{"compound": "TlCaPb2SnV3O12", "space_group": "P-1", "method": "HSE06", "calculated E_gap [eV]": 3.74}
{"compound": "ZnP6ON10", "space_group": "C2/m", "method": "DD-r²SCANH with spin-orbit coupling", "calculated E_gap [eV]": 6.29}
{"compound": "K3HgInTeS3", "space_group": "P2_1/c", "method": "r2SCAN", "calculated E_gap [eV]": 1.90}
{"compound": "RbNbSeS", "space_group": "P63mc", "method": "HSE06", "calculated E_gap [eV]": 1.23}
{"compound": "Li3Zn4NbS8", "space_group": "P-4", "method": "HSE06", "calculated E_gap [eV]": 2.18}
{"compound": "BeGaB3O7", "space_group": "C222_1", "method": "HSE06", "calculated E_gap [eV]": 6.43}
{"compound": "Pb2O3", "space_group": "P2_1/c", "method": "HSE06", "calculated E_gap [eV]": 2.00}
{"compound": "Ga3O3(PO4)", "space_group": "R3m", "method": "HSE06", "calculated E_gap [eV]": 5.43}
{"compound": "Zn38PdO40", "space_group": "P3m1", "method": "HSE06", "calculated E_gap [eV]": 2.41}
{"compound": "Ca3Al2Te2O12", "space_group": "I4_1/acd", "method": "HSE06", "calculated E_gap [eV]": 4.81}
{"compound": "Sr23HgZr4O32", "space_group": "Amm2", "method": "r2SCAN", "calculated E_gap [eV]": 3.16}
{"compound": "Sr3Y8CrF32", "space_group": "P1", "method": "r²SCAN0", "calculated E_gap [eV]": 6.59}
{"compound": "Ho3Pa3Hf2O16", "space_group": "Im-3m", "method": "HSE06", "remark": "4f levels left out", "calculated E_gap [eV]": 4.61}
{"compound": "PoO2", "space_group": "Fm-3m", "method": "HSE06", "calculated E_gap [eV]": 2.58}
{"compound": "CaAs2O6", "space_group": "P6_3/mcm", "method": "HSE06", "calculated E_gap [eV]": 5.65}
{"compound": "Ag3InF6", "space_group": "P-31c", "method": "DD-RSH-CAM with spin-orbit coupling", "calculated E_gap [eV]": 5.17}